Simulation summary

interface between cobalt aluminide (110) and vanadium carbide (001) by r2SCAN+rVV10 => work of separation 2.81 J/m², work of adhesion (at most twice the metal's surface energy) 2.81 J/m², contact angle 87 degrees, spacing 1.48 Å